When a nanosheet of AsSbTe3 (#62) (thickness 1 layer) is calculated with rVV10, the electron affinity χ is 4.3 eV. We ran r2SCAN on sulfur at the oxygen position (site 4 of 4) in BaO4Ru (#14) (substituted fraction x = 1/16) and found that its energy of substitution is 1.7 eV. When a neutral missing phosphorus atom in Ca2PRh3 (#166) (vs. pure elements, 24 atoms/cell) is calculated with r²SCAN+SOC, the E_form is 4.0 eV. We ran LDA on a neutral missing tellurium atom (site 3 of 5) in Ge4SeSn2Te5 (#6) (vs. pure elements, 24 atoms/cell) (remark: doubtful: it includes the strain energy of another functional's geometry) and found that its E_form is 1.6 eV. We ran PBEsol on a (010)-oriented surface of CoFe2Ni3 (#65) (10.4-Å-thick slab) and found that its calculated bandgap energy is 0.0 eV. When a neutral Ni-on-Zr antisite in ZrNi5As (P4/mmm) (28-atom cell) is calculated with optB86b-vdW, the near-Fermi-level density of states (DOS, window half-width ≈ 0.4 eV) is 0.625 states/eV per atom, the DOS spin polarization near E_F is -8.26 %, the net magnetic moment of the simulation cell (spin only) is 0.507 μ_B and the maximum local spin moment is 0.338 μ_B. We ran r2SCAN on a neutral missing oxygen atom (site 4 of 4) in O4STe (#9) (vs. pure elements, 24 atoms/cell) and found that its E_form is 2.7 eV. We ran r²SCAN+rVV10 on the neutral barium self-interstitial in Ba2Sr7 (#164) (Ba-rich environment, 36 atoms per supercell) (remark: doubtful: it includes the strain energy of another functional's geometry) and found that its E_form is 1.2 eV. When FrCuCl3 (C2/c) is calculated with TM, the calculated largest energy gap near the Fermi level is 3.562 eV and the calculated energy gap between occupied and unoccupied states is 0.000 eV. We ran optB88-vdW on the (11-20) surface of Hf3N4 (R-3m) (8.5 Å film) and found that its electron affinity χ is 2.5 eV. We ran PBEsol+DMFT on a neutral missing selenium atom (next to 1 Hf and 2 V) in HfS2Se2V (#8) (36 atoms/cell) and found that its max. long-lived d moment (PM state) is 1.536 μ_B and its maximum equal-time d-shell moment is 2.190 μ_B. When Cd substituting for Mo in Mo3Se4 (R-3) (1 in 12) is calculated with PET-OMat-S (machine-learned potential), the energy of substitution is 1.8 eV.